Calculated properties

r2SCAN+rVV10//rev-vdW-DF2 gives HCOOH* → COOH* + H* on Ru(101̄5) precovered with 0.6 cymene nm⁻² (1.69 nm² cell, cymene: p-cymene) (remark: the same calculation in rev-vdW-DF2 missed its lab check on clean surfaces' barriers; the search may have missed a lower arrangement of the layer) a reverse barrier height, E_b,rev, from products at infinite separation on the surface of 1.08 eV.

r2SCAN+rVV10//rev-vdW-DF2 predicts that the reaction C6H6* → cyclo[CCHCHCHCHCH]* + H* on Si-terminated Mo3Si(110) precovered with 17.7 Si per nm² (1.35 nm² cell) (remark: the same calculation in rev-vdW-DF2 missed its lab check on clean surfaces' barriers; the surface itself rearranges; the layer rearranges into a lower form than its reference; the search may have missed a lower arrangement of the layer) has a reverse barrier height, E_b,rev, from products at infinite separation on the surface of 1.35 eV.

r2SCAN+rVV10//rev-vdW-DF2 predicts that HF(ads) → F(ads) + H(ads) on Rh(111) with 11.9 F atoms per nm² preadsorbed (slab cell with a surface area of 1.01 nm²) (remark: the same calculation in rev-vdW-DF2 missed its lab check on clean surfaces' barriers; the barrier may be too high, as the path starts above the reactants' lowest state; a lower path, on which other bonds change too, may exist; only an estimate, as no saddle converged; the slab's lower magnetic state isn't used) has a reverse barrier height, E_b,rev, from products at infinite separation on the surface of 0.27 eV and a transition-state energy referenced to the vapour-phase reactant of 1.64 eV.

optB88-vdW//rev-vdW-DF2 gives SiH₂I₂* dissociation into SiH₂I* and I* on Si-terminated NiSi₂(111) with 15.6 preadsorbed Ni atoms per nm² (slab cell with a surface area of 1.15 nm²) (remark: the same calculation in rev-vdW-DF2 missed its lab check on clean surfaces' barriers) a reverse barrier height, E_b,rev, from products at infinite separation on the surface of 0.73 eV and a transition-state energy referenced to the vapour-phase reactant of -2.34 eV.

r2SCAN+rVV10//rev-vdW-DF2 predicts that chlorine-assisted abstraction HCOOH* + Cl* → HCOO* + HCl* on Mo(321) precovered with 7.2 Cl per nm² (slab cell with a surface area of 1.11 nm²) (remark: the same calculation in rev-vdW-DF2 missed its lab check on clean surfaces' barriers; the barrier may be too high, as the path starts above the reactants' lowest state; the layer rearranges into a higher form than its reference, and a lower one may exist) has a reverse barrier height, E_b,rev, from products at infinite separation on the surface of 0.54 eV.

RPBE//rev-vdW-DF2 gives Si₃H₈(ad) → SiH₃SiHSiH₃(ad) + H(ad) on NiSi(111) (Ni/Si-terminated) with dmap precoverage 1.9 nm⁻² (1.54 nm² cell, dmap: 1-dimethylamino-2-propoxide) (remark: the layer rearranges into a lower form than its reference; the layer has a lower arrangement that the search missed) a reverse barrier height, E_b,rev, from products at infinite separation on the surface of 1.33 eV.

r2SCAN+rVV10//rev-vdW-DF2 gives the reaction SiH2I2* → SiHI2* + H* on Si-terminated tetragonal WSi2(112) precovered with 5.6 I per nm² (1.24 nm² cell) (remark: the same calculation in rev-vdW-DF2 missed its lab check on clean surfaces' barriers; the surface itself rearranges; the layer rearranges into a higher form than its reference, and a lower one may exist; the layer has a lower arrangement that the search missed; the barrier may be too high, as the path starts above the reactants' lowest state; may include a further rebuilding of the surface; a lower path, on which other bonds change too, may exist) a reverse barrier height, E_b,rev, from products at infinite separation on the surface of 2.30 eV.

rev-vdW-DF2 gives the reaction dmap* → CH3N(CH3)CH2C(CH3)O* + H* on Ni-terminated δ-Ni2Si(100) (axes b < a < c) precovered with 15.3 Si per nm² (1.05 nm² cell, dmap: 1-dimethylamino-2-propoxide) (remark: this method missed its lab check on clean surfaces' barriers; the surface itself rearranges; a structure isn't fully relaxed) a reverse barrier height, E_b,rev, from products at infinite separation on the surface of 1.90 eV.

optB88-vdW//rev-vdW-DF2 predicts that Si₂H₆* → SiH₃SiH₂* + H* on I-precovered, Si-terminated tetragonal MoSi₂(112) (5.6 I/nm²) (slab cell with a surface area of 1.24 nm²) (remark: the same calculation in rev-vdW-DF2 missed its lab check on clean surfaces' barriers; the surface itself rearranges; the layer rearranges into a higher form than its reference, and a lower one may exist; the barrier may be far too high, as the path may not begin at the reactant's lowest pose; the search may have missed a lower arrangement of the layer) has a reverse barrier height, E_b,rev, from products at infinite separation on the surface of 0.84 eV.

r2SCAN+rVV10//rev-vdW-DF2 predicts that Si₃H₈* dissociation to SiH₃SiH₂SiH₂* and H* on the Co/Si-terminated CoSi(100) surface at a preadsorbed CO coverage of 3.4 nm⁻² (slab cell with a surface area of 1.17 nm²) (remark: the same calculation in rev-vdW-DF2 missed its lab check on clean surfaces' barriers; an adsorbate has partly split; the slab's lower magnetic state isn't used) has a reverse barrier height, E_b,rev, from products at infinite separation on the surface of 1.02 eV.

optB88-vdW//rev-vdW-DF2 predicts that the splitting of adsorbed CH₃CH(CH₂)CH₃ into adsorbed CH₃C(CH₂)CH₃ and one hydrogen adatom on Al-terminated Al₃Ta(110) with aluminum predeposited at an areal density of 17.2 atoms/nm² (slab cell with a surface area of 1.4 nm²) (remark: the same calculation in rev-vdW-DF2 missed its lab check on clean surfaces' barriers) has a reverse barrier height, E_b,rev, from products at infinite separation on the surface of 0.69 eV.

r2SCAN+rVV10//rev-vdW-DF2 predicts that the SiH₃Cl* → SiH₃* + Cl* step on CsCl-type RuSi(110) with Ru/Si termination and a PF₃ precoverage of 3.1 nm⁻² (slab cell with a surface area of 0.97 nm²) (remark: the same calculation in rev-vdW-DF2 missed its lab check on clean surfaces' barriers; the barrier may be too high, as the path starts above the reactants' lowest state) has a reverse barrier height, E_b,rev, from products at infinite separation on the surface of 0.71 eV, a transition-state energy referenced to the vapour-phase reactant of -0.64 eV and a ΔE_TS relative to the clean surface (gas-phase reference for both) of 0.39 eV.

optB88-vdW//rev-vdW-DF2 gives the reaction Si2H6* → SiH3SiH2* + H* on Ir(211) precovered with 12.8 F per nm² (1.09 nm² cell) (remark: the same calculation in rev-vdW-DF2 missed its lab check on clean surfaces' barriers; the layer rearranges into a higher form than its reference, and a lower one may exist; an adsorbate has partly split; an adsorbed state may be short-lived; the barrier may be too low, as DFT didn't follow the whole path; an earlier saddle may be higher) a reverse barrier height, E_b,rev, from products at infinite separation on the surface of 1.12 eV.

RPBE//rev-vdW-DF2 predicts that HCl* → Cl* + H* on Si-terminated CoSi₂(111) with 5.4 N/nm² precoverage (slab cell with a surface area of 1.12 nm²) (remark: the surface itself rearranges; the layer rearranges into a lower form than its reference; counts from the reactant's rearranged layer; may include a further rebuilding of the surface; the layer is metastable) has a reverse barrier height, E_b,rev, from products at infinite separation on the surface of 1.16 eV.